At the HSE06 on r2SCAN geometries level, an O atom (bonded to 3 In and 1 Zn; 3.05 Å from the defect) at an O vacancy holding one H (charge -1; as H on metal; the missing O was bonded to 3 In and 1 Zn; nearest metals Zn at 1.8 Å, In at 1.8 Å, In at 2.2 Å, Zn at 2.9 Å and In at 3.2 Å) in amorphous oxide of In and Zn in the atomic ratio 2:1 (remark: such values missed their lab check; a learned potential made the glass; it may ionize in a larger cell; metals trap two of the electrons, and in HSE06 such forms are almost never as stable as charge +1; the sign means little, as η is near 1) shows a ¹⁷O quadrupole coupling C_Q (eQV_zz/h) of 2.15 MHz.

At the r2SCAN+rVV10 level, N-substituted m-phase Hf₀.₅Zr₀.₅O₂ (P21/c) with an anion-site N fraction of 3.12% and a compensating O-vacancy fraction of 1.56% (zero stress, one Hf₁₆Zr₁₆O₆₁N₂ special quasirandom structure (SQS)) (remark: not checked against measurements) shows a bulk modulus K (VRH) of 200 GPa and a shear modulus G (VRH) of 98 GPa.

According to B2GP-PLYP-D3(BJ)//ωB97X-D3(BJ), the gas-phase ion-pair formation e⁻ + SeH(SiMe3) → SeH⁻ + SiMe3⁺ + e⁻ (remark: not checked against measurements) has a thermodynamic threshold (T = 0 K) of 7.61 eV.

According to PBE0-D3(BJ)//ωB97X-D3(BJ), the gas-phase electron-impact dissociative ionization FeCl(CO) + e⁻ → CO⁺ + FeCl + 2e⁻ (remark: not checked against measurements; a ground state's spin is unsure) has a thermodynamic threshold (T = 0 K) of 15.67 eV.

According to r2SCAN meta-GGA, Hᵢ in tungsten hemicarbide (W₂C) (space group P3̄1m, no. 162) (another low-lying site, H displaces C and occupies its site, adjacent to 6 W (host C off the lattice sites), 0.42 Å from the nearest ideal C site) (remark: not checked against measurements) has a ZPE-uncorrected site energy measured from the r2SCAN-preferred hydrogen site (coordination of 6 W and 2 C) of 0.25 eV.

At the RPBE ΔSCF on r2SCAN+rVV10 geometries level, a Mo atom (in Cl2MoO; bonded to O and 2 Cl, and to 3 Al of the surface) of the adsorbed product of the step MoO2Cl2 → MoOCl2* + O* on bare Al(111) (coverage 0.91 per nm²) (remark: its lab check passed, but had no case like this; its calibration, in a metal, may not carry over; the product may have lower forms; about the mean of a spin-split line; less sure for a transition metal in a compound) shows a BE(Mo 3d5/2) relative to the Fermi edge with single-line experimental calibration of 228.22 eV.

According to binary-encounter-Bethe (BEB) theory on Hartree-Fock orbitals with an ωB97M-V threshold, gaseous SnI2 (name: tin diiodide) (remark: not checked against measurements) has an electron-impact total ionization cross section (TICS) at 70 eV of 14.6 Å², an electron-impact total ionization cross section (TICS) at 100 eV of 13.1 Å², an electron-impact total ionization cross section (TICS) at 200 eV of 9.29 Å², an electron-impact total ionization cross section (TICS) at 500 eV of 5.00 Å² and an electron-impact total ionization cross section (TICS) at 1000 eV of 2.92 Å².

According to a collision-limit estimate on ωB97M-V//PBE0-D3(BJ), the gas-phase reaction ScCl2(NEt2) → ScCl2 + NEt2 (remark: not checked against measurements; unsure, as CCSD(T) disagrees) has a log10 of the upper limit to the high-pressure-limit rate constant (s⁻¹) at 200 °C of -20.8, a log10 of the upper limit to the high-pressure-limit rate constant (s⁻¹) at 300 °C of -13.8 and a log10 of the upper limit to the high-pressure-limit rate constant (s⁻¹) at 400 °C of -8.8.